Relaxed structures from a DFT study of interstitial Si at the Si core of the Lomer edge dislocation in SiC (F-43m)

They can include metastable forms and reference structures, such as a clean host or a free molecule. Learned potentials proposed many of the starting structures, and made any amorphous part.

The defect in the dipole's cell (C280Si281, charge +1, net moment 1 μB), relaxed in r2SCAN:
561
Lattice="15.3561 -15.482 -1.5404 15.3562 15.482 1.5401 0 0 12.3218" pbc="T T T"
Si 15.258 -13.832 0
C 13.884 -12.65 0
C 16.895 -12.729 0
Si 15.74 -9.393 0
Si 18.827 -9.449 0
Si 12.732 -9.313 0
Si 9.729 -9.201 0
C 20.442 -8.374 0
C 14.272 -8.257 0
C 17.314 -8.31 0
C 8.19 -8.184 0.001
C 11.268 -8.197 0.001
Si 6.648 -5.153 0.001
Si 9.723 -5.147 0.002
Si 12.73 -5.056 0.002
Si 15.736 -4.989 0
Si 18.828 -4.957 0
Si 21.969 -4.89 0
Si 25.117 -4.887 0
C 8.183 -4.155 0.003
C 5.169 -4.056 -0.001
C 11.186 -4.032 0.005
C 14.168 -3.902 0
C 17.223 -3.866 0
C 20.345 -3.799 0
C 26.737 -3.799 0
C 23.541 -3.702 0
Si 6.945 -1.047 -0.011
Si 9.347 -0.968 0.017
Si 4.033 -0.764 -0.036
Si 12.248 -0.676 -0.006
Si 1.057 -0.608 -0.002
Si 15.283 -0.586 -0.001
Si 18.374 -0.52 0
Si 28.698 -0.526 -0.001
Si 21.557 -0.367 0
Si 25.523 -0.369 0
C 15.018 -14.918 1.541
Si 14.058 -11.563 1.541
Si 17.099 -11.637 1.541
C 18.755 -10.57 1.539
C 15.652 -10.486 1.541
C 12.67 -10.367 1.541
Si 8.189 -7.175 1.541
Si 11.27 -7.177 1.541
Si 14.283 -7.188 1.541
Si 17.326 -7.196 1.54
Si 20.442 -7.218 1.539
Si 23.55 -7.216 1.541
C 6.642 -6.164 1.541
C 9.732 -6.161 1.541
C 12.772 -6.104 1.541
C 15.789 -6.082 1.54
C 18.873 -6.086 1.54
C 21.992 -6.049 1.54
Si 8.177 -3.156 1.54
Si 5.217 -3.025 1.541
Si 11.114 -2.985 1.54
Si 14.053 -2.821 1.54
Si 17.11 -2.764 1.54
Si 20.264 -2.673 1.54
Si 26.812 -2.675 1.541
Si 23.539 -2.544 1.54
C 6.748 -2.038 1.541
C 9.572 -1.995 1.54
C 3.862 -1.801 1.541
C 12.456 -1.75 1.54
C 15.481 -1.673 1.54
C 18.572 -1.617 1.54
C 28.5 -1.622 1.54
C 21.777 -1.485 1.54
C 25.302 -1.486 1.54
Si 7.937 1.029 1.541
Si 5.717 1.184 1.54
Si 10.445 1.503 1.54
Si 2.911 1.561 1.54
Si 13.441 1.608 1.54
Si 16.467 1.662 1.54
Si 19.461 1.758 1.54
Si 27.625 1.755 1.54
Si 22.259 2.087 1.54
Si 24.829 2.085 1.54
C 4.618 2.633 1.54
C 8.791 2.592 1.541
C 11.814 2.695 1.54
C 14.848 2.765 1.54
C 17.852 2.833 1.54
C 20.714 3.053 1.54
C 26.376 3.053 1.54
C 23.545 3.325 1.54
Si 6.642 5.926 1.54
Si 9.798 5.972 1.54
Si 12.935 6.053 1.54
Si 16.003 6.091 1.54
Si 19.006 6.168 1.54
Si 22.008 6.28 1.54
C 8.204 7.099 1.54
C 11.327 7.142 1.54
C 14.437 7.185 1.54
C 17.467 7.224 1.54
C 20.469 7.284 1.54
Si 18.985 10.407 1.539
Si 12.901 10.528 1.54
Si 15.982 10.48 1.538
C 14.499 11.611 1.539
C 17.542 11.557 1.536
Si 15.284 -13.829 3.08
C 13.9 -12.651 3.081
C 16.941 -12.73 3.08
Si 15.74 -9.394 3.081
Si 18.825 -9.45 3.079
Si 12.732 -9.313 3.081
Si 9.728 -9.201 3.081
C 20.44 -8.375 3.075
C 14.271 -8.257 3.081
C 17.313 -8.309 3.08
C 8.19 -8.185 3.081
C 11.267 -8.197 3.081
Si 6.648 -5.153 3.08
Si 9.722 -5.146 3.079
Si 12.73 -5.056 3.079
Si 15.736 -4.989 3.081
Si 18.827 -4.957 3.08
Si 21.968 -4.89 3.081
Si 25.115 -4.887 3.082
C 8.183 -4.155 3.078
C 5.169 -4.056 3.082
C 11.186 -4.032 3.076
C 14.168 -3.902 3.081
C 17.223 -3.866 3.081
C 20.344 -3.8 3.081
C 26.736 -3.799 3.082
C 23.54 -3.702 3.081
Si 6.945 -1.047 3.091
Si 9.348 -0.968 3.064
Si 4.033 -0.764 3.117
Si 12.248 -0.676 3.087
Si 1.057 -0.608 3.083
Si 15.283 -0.586 3.082
Si 18.374 -0.52 3.081
Si 28.698 -0.525 3.081
Si 21.557 -0.367 3.081
Si 25.522 -0.369 3.081
C 10.56 0.398 3.082
C 2.706 0.48 3.084
C 13.625 0.516 3.08
C 16.694 0.573 3.081
C 19.777 0.67 3.081
C 27.302 0.669 3.081
C 22.726 1.069 3.081
C 24.358 1.068 3.081
Si 8.333 3.634 3.103
Si 4.886 3.736 3.078
Si 11.552 3.785 3.089
Si 14.653 3.856 3.081
Si 17.681 3.921 3.08
Si 20.62 4.104 3.081
Si 26.473 4.104 3.081
Si 23.546 4.29 3.081
C 6.63 4.735 3.059
C 9.86 4.833 3.097
C 13.024 4.945 3.087
C 16.096 5.003 3.082
C 19.069 5.116 3.081
C 22.02 5.276 3.081
C 25.073 5.276 3.081
Si 11.307 8.284 3.084
Si 14.411 8.29 3.082
Si 17.446 8.288 3.081
Si 20.462 8.301 3.081
C 9.744 9.438 3.081
C 12.866 9.406 3.082
C 15.941 9.396 3.082
C 18.954 9.367 3.081
Si 17.638 12.626 3.081
Si 14.601 12.708 3.081
C 16.221 13.789 3.081
C 5.654 0.245 3.153
C 15.047 -14.913 4.621
Si 14.063 -11.563 4.621
Si 17.109 -11.635 4.621
C 18.753 -10.569 4.62
C 15.656 -10.488 4.621
C 12.672 -10.368 4.621
Si 8.19 -7.174 4.62
Si 11.27 -7.176 4.62
Si 14.283 -7.187 4.62
Si 17.325 -7.197 4.621
Si 20.44 -7.219 4.619
Si 23.545 -7.218 4.622
C 6.643 -6.164 4.62
C 9.733 -6.16 4.619
C 12.772 -6.103 4.619
C 15.789 -6.082 4.621
C 18.872 -6.087 4.62
C 21.99 -6.049 4.621
Si 8.186 -3.156 4.616
Si 5.226 -3.026 4.627
Si 11.119 -2.988 4.614
Si 14.053 -2.821 4.623
Si 17.109 -2.764 4.622
Si 20.263 -2.674 4.621
Si 26.815 -2.674 4.622
Si 23.539 -2.544 4.621
C 6.754 -2.047 4.631
C 9.588 -2.001 4.605
C 3.867 -1.81 4.649
C 12.459 -1.752 4.623
C 15.48 -1.673 4.622
C 18.571 -1.617 4.621
C 28.505 -1.62 4.622
C 21.776 -1.485 4.621
C 25.304 -1.486 4.621
Si 6.114 1.383 4.617
Si 10.191 1.454 4.623
Si 2.993 1.575 4.619
Si 13.364 1.6 4.621
Si 16.441 1.661 4.621
Si 19.451 1.758 4.621
Si 27.634 1.756 4.621
Si 22.257 2.086 4.621
Si 24.83 2.085 4.621
C 8.263 2.412 4.587
C 4.736 2.643 4.618
C 11.639 2.667 4.62
C 14.79 2.762 4.621
C 17.832 2.833 4.621
C 20.707 3.052 4.621
C 26.381 3.052 4.621
C 23.544 3.324 4.621
Si 6.636 5.922 4.615
Si 9.789 5.967 4.634
Si 12.928 6.052 4.628
Si 15.999 6.09 4.623
Si 19.003 6.168 4.621
Si 22.007 6.28 4.621
C 8.197 7.097 4.62
C 11.321 7.141 4.63
C 14.432 7.184 4.625
C 17.465 7.223 4.622
C 20.468 7.283 4.621
Si 18.985 10.407 4.622
Si 12.9 10.528 4.624
Si 15.982 10.481 4.624
C 14.498 11.612 4.623
C 17.542 11.557 4.626
Si 15.296 -13.826 6.161
C 13.906 -12.652 6.161
C 16.955 -12.73 6.161
Si 15.74 -9.394 6.161
Si 18.823 -9.449 6.161
Si 12.732 -9.312 6.161
Si 9.729 -9.201 6.161
C 20.434 -8.371 6.161
C 14.271 -8.257 6.161
C 17.311 -8.309 6.161
C 8.19 -8.185 6.161
C 11.267 -8.196 6.161
Si 6.652 -5.153 6.16
Si 9.726 -5.146 6.159
Si 12.731 -5.056 6.159
Si 15.736 -4.99 6.162
Si 18.828 -4.958 6.161
Si 21.967 -4.89 6.161
Si 25.115 -4.887 6.161
C 8.189 -4.156 6.157
C 5.173 -4.061 6.164
C 11.19 -4.034 6.156
C 14.169 -3.903 6.162
C 17.223 -3.866 6.162
C 20.344 -3.8 6.161
C 26.738 -3.798 6.162
C 23.54 -3.702 6.161
Si 7.026 -1.035 6.168
Si 9.333 -1.011 6.163
Si 4.137 -0.703 6.167
Si 12.213 -0.67 6.163
Si 1.095 -0.598 6.162
Si 15.267 -0.584 6.162
Si 18.367 -0.519 6.161
Si 28.712 -0.523 6.161
Si 21.555 -0.367 6.161
Si 25.527 -0.369 6.161
C 5.863 0.36 6.17
C 10.493 0.389 6.161
C 2.772 0.5 6.162
C 13.594 0.518 6.161
C 16.679 0.576 6.161
C 19.77 0.672 6.161
C 27.314 0.671 6.161
C 22.726 1.069 6.161
C 24.36 1.068 6.161
Si 8.201 3.566 6.155
Si 4.895 3.753 6.162
Si 11.49 3.769 6.163
Si 14.626 3.854 6.162
Si 17.67 3.921 6.161
Si 20.615 4.103 6.161
Si 26.474 4.103 6.161
Si 23.545 4.289 6.161
C 6.599 4.759 6.155
C 9.793 4.78 6.16
C 12.988 4.927 6.162
C 16.08 4.997 6.161
C 19.062 5.114 6.161
C 22.018 5.275 6.161
C 25.073 5.276 6.161
Si 11.302 8.281 6.166
Si 14.408 8.289 6.164
Si 17.445 8.287 6.162
Si 20.463 8.301 6.161
C 9.741 9.437 6.162
C 12.864 9.406 6.165
C 15.939 9.395 6.164
C 18.954 9.366 6.162
Si 17.644 12.626 6.175
Si 14.607 12.711 6.164
C 16.231 13.793 6.165
C 15.047 -14.913 7.701
Si 14.063 -11.562 7.701
Si 17.109 -11.635 7.701
C 18.753 -10.569 7.702
C 15.656 -10.488 7.701
C 12.672 -10.368 7.701
Si 8.191 -7.174 7.701
Si 11.27 -7.175 7.701
Si 14.282 -7.187 7.701
Si 17.325 -7.197 7.702
Si 20.44 -7.219 7.703
Si 23.545 -7.218 7.701
C 6.646 -6.164 7.701
C 9.734 -6.159 7.701
C 12.772 -6.102 7.701
C 15.789 -6.083 7.701
C 18.872 -6.087 7.702
C 21.99 -6.049 7.702
Si 8.188 -3.16 7.701
Si 5.242 -3.02 7.701
Si 11.123 -2.997 7.701
Si 14.049 -2.818 7.701
Si 17.107 -2.763 7.701
Si 20.262 -2.673 7.701
Si 26.819 -2.673 7.701
Si 23.54 -2.544 7.701
C 6.761 -2.046 7.701
C 9.6 -2.026 7.701
C 3.908 -1.776 7.702
C 12.453 -1.75 7.701
C 15.475 -1.671 7.701
C 18.568 -1.616 7.701
C 28.513 -1.618 7.701
C 21.775 -1.485 7.701
C 25.307 -1.485 7.701
Si 6.215 1.43 7.701
Si 10.158 1.445 7.701
Si 3.026 1.588 7.702
Si 13.346 1.601 7.701
Si 16.432 1.662 7.701
Si 19.447 1.758 7.701
Si 27.639 1.757 7.701
Si 22.256 2.086 7.701
Si 24.831 2.085 7.701
C 8.196 2.4 7.701
C 4.765 2.647 7.701
C 11.613 2.661 7.701
C 14.778 2.76 7.701
C 17.826 2.832 7.701
C 20.705 3.051 7.701
C 26.383 3.051 7.701
C 23.544 3.324 7.701
Si 6.625 5.928 7.701
Si 9.762 5.941 7.701
Si 12.914 6.042 7.701
Si 15.992 6.087 7.701
Si 19.001 6.167 7.701
Si 22.007 6.28 7.701
C 8.189 7.095 7.701
C 11.304 7.126 7.701
C 14.423 7.177 7.701
C 17.461 7.22 7.701
C 20.467 7.282 7.701
Si 18.989 10.406 7.703
Si 12.903 10.53 7.702
Si 15.984 10.481 7.706
C 14.503 11.614 7.703
C 17.545 11.555 7.71
Si 15.284 -13.829 9.242
C 13.9 -12.651 9.241
C 16.941 -12.73 9.242
Si 15.74 -9.393 9.241
Si 18.825 -9.45 9.243
Si 12.732 -9.312 9.241
Si 9.729 -9.201 9.241
C 20.44 -8.375 9.247
C 14.271 -8.256 9.241
C 17.313 -8.309 9.242
C 8.191 -8.184 9.241
C 11.268 -8.196 9.241
Si 6.652 -5.153 9.242
Si 9.726 -5.147 9.243
Si 12.731 -5.057 9.244
Si 15.736 -4.99 9.241
Si 18.827 -4.957 9.242
Si 21.968 -4.89 9.241
Si 25.117 -4.887 9.24
C 8.189 -4.157 9.246
C 5.173 -4.061 9.238
C 11.19 -4.034 9.247
C 14.169 -3.903 9.241
C 17.223 -3.866 9.241
C 20.344 -3.8 9.241
C 26.739 -3.799 9.24
C 23.541 -3.702 9.241
Si 7.026 -1.035 9.234
Si 9.333 -1.011 9.24
Si 4.137 -0.703 9.236
Si 12.213 -0.67 9.24
Si 1.095 -0.598 9.241
Si 15.267 -0.584 9.241
Si 18.367 -0.519 9.241
Si 28.713 -0.523 9.241
Si 21.555 -0.367 9.241
Si 25.527 -0.369 9.241
C 5.863 0.36 9.232
C 10.493 0.389 9.242
C 2.772 0.5 9.241
C 13.594 0.518 9.241
C 16.679 0.576 9.241
C 19.77 0.672 9.241
C 27.314 0.671 9.241
C 22.726 1.069 9.241
C 24.36 1.068 9.241
Si 8.201 3.566 9.248
Si 4.895 3.753 9.241
Si 11.49 3.769 9.24
Si 14.626 3.854 9.241
Si 17.67 3.921 9.241
Si 20.616 4.103 9.241
Si 26.474 4.103 9.241
Si 23.545 4.289 9.241
C 6.599 4.759 9.248
C 9.793 4.78 9.243
C 12.988 4.926 9.241
C 16.08 4.997 9.241
C 19.063 5.114 9.241
C 22.018 5.275 9.241
C 25.073 5.276 9.241
Si 11.303 8.281 9.237
Si 14.407 8.287 9.239
Si 17.446 8.286 9.241
Si 20.465 8.301 9.241
C 9.741 9.437 9.241
C 12.864 9.405 9.239
C 15.938 9.391 9.24
C 18.955 9.363 9.241
Si 17.666 12.643 9.241
Si 14.617 12.714 9.241
C 16.248 13.8 9.242
C 15.018 -14.918 10.781
Si 14.058 -11.562 10.782
Si 17.099 -11.636 10.781
C 18.755 -10.57 10.783
C 15.652 -10.486 10.781
C 12.67 -10.367 10.781
Si 8.19 -7.174 10.782
Si 11.27 -7.176 10.783
Si 14.283 -7.187 10.782
Si 17.326 -7.196 10.782
Si 20.442 -7.218 10.783
Si 23.55 -7.216 10.781
C 6.644 -6.164 10.783
C 9.733 -6.16 10.784
C 12.772 -6.103 10.784
C 15.789 -6.082 10.782
C 18.873 -6.086 10.782
C 21.992 -6.049 10.782
Si 8.186 -3.156 10.786
Si 5.226 -3.027 10.776
Si 11.119 -2.988 10.788
Si 14.053 -2.821 10.779
Si 17.109 -2.764 10.781
Si 20.264 -2.673 10.781
Si 26.815 -2.675 10.781
Si 23.54 -2.544 10.781
C 6.754 -2.047 10.772
C 9.588 -2.001 10.798
C 3.867 -1.811 10.754
C 12.459 -1.752 10.779
C 15.48 -1.673 10.781
C 18.571 -1.617 10.781
C 28.505 -1.621 10.78
C 21.776 -1.485 10.781
C 25.304 -1.486 10.781
Si 6.114 1.383 10.786
Si 10.191 1.454 10.779
Si 2.993 1.575 10.784
Si 13.364 1.6 10.782
Si 16.441 1.661 10.782
Si 19.451 1.758 10.782
Si 27.634 1.756 10.782
Si 22.257 2.086 10.782
Si 24.83 2.085 10.782
C 8.263 2.412 10.815
C 4.736 2.643 10.785
C 11.639 2.667 10.783
C 14.79 2.762 10.782
C 17.832 2.833 10.782
C 20.707 3.052 10.781
C 26.381 3.052 10.782
C 23.544 3.324 10.782
Si 6.636 5.922 10.787
Si 9.789 5.967 10.769
Si 12.927 6.051 10.775
Si 15.999 6.09 10.78
Si 19.004 6.168 10.781
Si 22.009 6.281 10.781
C 8.197 7.097 10.783
C 11.321 7.141 10.773
C 14.432 7.183 10.778
C 17.465 7.222 10.781
C 20.469 7.283 10.781
Si 18.989 10.405 10.779
Si 12.903 10.529 10.779
Si 15.984 10.48 10.776
C 14.503 11.613 10.779
C 17.545 11.554 10.773
C 5.654 0.245 12.25
C 10.56 0.398 12.321
C 2.706 0.48 12.318
C 13.625 0.516 12.322
C 16.694 0.573 12.322
C 19.777 0.67 12.322
C 27.302 0.669 12.321
C 22.726 1.069 12.322
C 24.358 1.068 12.322
Si 8.333 3.634 12.3
Si 4.886 3.736 12.325
Si 11.552 3.785 12.314
Si 14.653 3.856 12.322
Si 17.682 3.921 12.322
Si 20.62 4.104 12.322
Si 26.473 4.104 12.322
Si 23.546 4.29 12.322
C 6.63 4.735 12.343
C 9.86 4.832 12.306
C 13.024 4.944 12.316
C 16.097 5.002 12.321
C 19.07 5.116 12.321
C 22.021 5.277 12.322
C 25.073 5.277 12.322
Si 11.307 8.283 12.318
Si 14.411 8.289 12.319
Si 17.447 8.287 12.321
Si 20.464 8.302 12.322
C 9.745 9.438 12.321
C 12.867 9.406 12.32
C 15.941 9.395 12.319
C 18.955 9.366 12.321
Si 17.644 12.625 12.308
Si 14.607 12.71 12.319
C 16.231 13.792 12.318
